DFT results

We ran HSE06 on LaCoF5 (C2/c) and found that its theoretical band gap is 5.14 eV.